First-principles data

ωB97M-V//ωB97X-D3(BJ) gives the reaction InF2(g) + e⁻ → InF⁻(g) + F(g) (remark: not checked against measurements) a thermochemical onset at 0 K of 2.37 eV.

r2SCAN+rVV10 predicts that one HCl molecule in CH2-bridged OSG (SiCOH) with CH2 at 25% of the bridging sites (modeled as Si32C16O48H32) (saddle point at a single cell's diffusion bottleneck, whose center is 2.03 Å from the closest atom of the guest-free glass, closest contact d(H–O) = 1.89 Å) (remark: the glass is a bond-switching model; what the saddle joins is unconfirmed; the barrier is only a lower bound for its path) has a molecular Bader charge of -0.02 e, a separation of the bonded atoms in the molecule of 1.294 angstrom, a maximum displacement d_max of any glass atom of 0.62 angstrom and a distortion energy of the glass matrix of 0.18 eV.

r²SCAN predicts that Zn migration by the interstitial mechanism in TaC in Fm-3m (remark: not checked against measurements) has a migration energy for three-dimensional diffusion of 2.23 eV and a solution energy at the highest saddle point, relative to bulk Zn of 10.32 eV.

r²SCAN gives an In atom (bonded to 4 O; to 5 O without the defect; 2.53 Å from the defect) at an O vacancy holding two H (charge +2; as one H on metal and a hydroxyl; the missing O was bonded to 1 In and 3 Zn; nearest metals Zn at 1.7 Å, Zn at 2.2 Å, Zn at 2.2 Å, In at 2.5 Å and Zn at 3.0 Å) in amorphous InGaZnO_x (In/Ga/Zn molar ratio 2/1/3) (remark: such values missed their lab check, which had only other elements; a learned potential made the glass) a C_Q(¹¹⁵In) of 435 MHz and an electric field gradient asymmetry parameter of 0.78.

rev-vdW-DF2 predicts that CCH2CH2CH(O)CHC* on Ru(0001) has a net atoms-in-molecules (AIM) charge of the adsorbate of -1.39 e, an adsorption-induced work function change at a coverage of one adsorbate per 1.02 nm² of -0.87 eV and a highest unscaled harmonic adsorbate frequency ω_max of 3030 cm⁻¹.

optB86b-vdW predicts that a 180°-twisted HfS2 bilayer with AbC CbA stacking (ε_xx = ε_yy = +4%, atomic planes listed from the bottom, A/B/C for anions and a/b/c for cations) (remark: not checked against measurements; sensitive to the choice of valence shells) has an E − E(AbC AcB) of 63.93 meV per unit cell and an interlayer gap Δz between the interfacial atomic planes of 3.536 angstrom.

PBE0-D3(BJ)//ωB97X-D3(BJ) predicts that the gas-phase dissociative ionization e⁻ + CuCl(PMe3) → Cu(PMe3)⁺ + Cl + 2 e⁻ (remark: not checked against measurements) has a thermochemical onset at 0 K of 10.20 eV.

PBE0-D3(BJ)//ωB97X-D3(BJ) predicts that the reactant complex of the gas-phase oxidative addition Mo(CH2CHCH2)Cp(CO) + SiH4 → MoH(CH2CHCH2)(SiH3)Cp(CO) (multiplicity = 1) (remark: not checked against measurements) has a 298 K enthalpy referenced to the isolated reactants of -5.6 kJ/mol.

ωB97M-V//ωB97X-D3(BJ) gives the gas-phase dissociative ionization e⁻ + CoCl2(NCMe) → CoCl2⁺ + MeCN + 2 e⁻ (NCMe: acetonitrile) (remark: not checked against measurements) a thermochemical onset at 0 K of 11.67 eV.

r2SCAN+rVV10 on rescaled rev-vdW-DF2 geometries gives subsurface F_i beneath Al/Ni-terminated NiAl(110) (1.4 × 10¹⁴ F atoms/cm², most stable position down to a depth of 2.15 Å) (remark: the same calculation in rev-vdW-DF2 missed its lab check on pure metals) a F absorption energy relative to gas-phase HF − ½ H2 (negative = exothermic) of 2.41 eV.

DD-r2SCAN gives P_O in tetragonal rutile tin dioxide (charge-state-specific ground-state geometry) (remark: the same atoms are lower as another defect; a doubtful state; not checked against measurements) a min eig(P_ij), elastic dipole tensor, q = +3, E_F − E_VBM = 0 (positive for expansion) of 26.4 eV, a middle eigenvalue of the elastic dipole tensor, charge state +3, E_F at the valence band maximum (positive for lattice expansion) of 28.6 eV and a most positive principal value of the elastic dipole tensor for charge state +3, Fermi level pinned at the VBM (positive for an expansive defect) of 33.8 eV.

a collision-limit estimate on PBE0-D3(BJ) with Lindemann falloff predicts that the gas-phase reaction Ru(chd)(CO)3 → Ru(chd)(CO)2 + CO (chd: 1,3-cyclohexadiene) (remark: not checked against measurements) has a log k upper limit (base 10, k in s⁻¹) at 300 °C and 100 Pa N2 of 2.3.

harmonic transition-state theory on RPBE//rev-vdW-DF2 gives MoONCl* → MoON* + Cl* on the Mo/N-terminated β-Mo2N(001) surface a base-10 logarithm of the forward reaction rate constant in s⁻¹ at 200 °C of 3.3, a base-10 logarithm of the forward reaction rate constant in s⁻¹ at 300 °C of 4.9, a base-10 logarithm of the forward reaction rate constant in s⁻¹ at 400 °C of 6.0 and a log10 of the backward rate constant in site⁻¹ s⁻¹ at 300 °C and unit coverages of 10.6.

rev-vdW-DF2 predicts that the band of the Si-H stretch of SiH bonded to Ru and three Si (one mode per cell) at the reacting site after the step Si-H* + RuCp2 → Si-Ru(C5H5)* + CpH on 2×1-reconstructed (100) face of silicon with one hydrogen atom chemisorbed on every dimer atom (cell area 1.2 nm²) (remark: the product may have lower forms) has a mean internuclear distance r of the bonds taking part in the stretch of 1.527 angstrom.

RPBE gives the O impurity in a Σ13 [001](510) symmetric tilt boundary of BCC Mo (solute coverage of 1.32 nm⁻²) (remark: the same calculation in r2SCAN missed its lab check) a lowest segregation energy E_seg,min with respect to the most stable solute site in bulk Mo (negative if bound) of -2.42 eV.

r2SCAN-D4//ωB97X-D3(BJ) predicts that the gas-phase ion-pair formation e⁻ + Ta(NtBu)(NEtMe) → Ta(NEtMe)⁻ + NtBu⁺ (rearranged) + e⁻ (remark: not checked against measurements) has a thermochemical onset at 0 K of 11.47 eV.

r2SCAN + SOC gives Ta2AlC MAX phase (remark: not checked against measurements) a ρ₀λ product along a (constant mean free path approximation) of 10.4 ×10⁻¹⁶ Ω m², a ρλ along the c axis at constant λ of 54.0 ×10⁻¹⁶ Ω m² and a direction-averaged ρ₀λ product (constant mean free path approximation) of 14.3 ×10⁻¹⁶ Ω m².

ωB97M-V//ωB97X-D3(BJ) gives the gas-phase dissociation AlCl2(NHtBu) → AlCl(NHtBu) + Cl (remark: not checked against measurements) a bond strength (BDE, 0 K) of 5.17 eV.

r2SCAN with semicore states gives an O atom (bonded to 3 In at 2.14 to 2.18 Å) in In2O3 in the amorphous phase (non-defective cell, melt-quench realization 1) (remark: such values missed their lab check; a learned potential made the glass) a ¹⁷O QCC (C_Q) of 4.64 MHz.

HSE predicts that K_In in ZnInGaO4 (indium gallium zinc oxide) in R3m (remark: a further charge may be stable) has a most positive stable charge state of 0.00 e and a lowest stable charge state of -2 e.

harmonic transition-state theory on r2SCAN+rVV10//rev-vdW-DF2 predicts that the reaction Hf(HBr)(NH)Br2* → Hf(NH)Br2* + HBr* on Hf/N-terminated HfN(100) (remark: the same calculation in rev-vdW-DF2 missed its lab check on barriers; freeing the products takes more than this barrier; a reactant or product has no intact minimum; further bonds break past the saddle) has a base-10 logarithm of the forward reaction rate constant in s⁻¹ at 200 °C of 10.9, a base-10 logarithm of the forward reaction rate constant in s⁻¹ at 300 °C of 11.2 and a base-10 logarithm of the forward reaction rate constant in s⁻¹ at 400 °C of 11.4.

one-shot HSE06 on r2SCAN+rVV10 orbitals and geometries predicts that a free-standing (001) film of 6 cation layers cut from polar orthorhombic (Pca21) HfO2 (polar axis c, 1×2 cell, with 2 × (OH⁻ added on the positive face and H⁺ added on the negative face), doped with 2 Lu for Hf and 1 O vacancy per 52 Å² cell, dopants in the middle layers) (remark: not checked against measurements) has a solution energy (taking up bixbyite Lu2O3 and giving off monoclinic HfO2) of -0.172 eV per Lu.

r2SCAN+rVV10 predicts that isolated manganese atom on a free-standing hexagonal BN monolayer with a single boron vacancy (at the saddle point for penetration through the sheet) has a distortion energy of the sheet of 0.93 eV.

r2SCAN+rVV10 gives a (-201)-oriented freestanding β-Ga2O3 (C2/m) film 6 cation layers thick (indexing cell 12.2 × 3.0 × 5.8 Å, surface cell 2×1, H2O coverage per face: 6 per 45 Å²) (remark: not checked against measurements) a d_1,2 (cation layers numbered from the surface, mean of both surfaces) of 1.817 angstrom, a d_2,3 (cation layers numbered from the surface, mean of both surfaces) of 2.881 angstrom and a d_3,4 (cation layers numbered from the surface, mean of both surfaces) of 1.828 angstrom.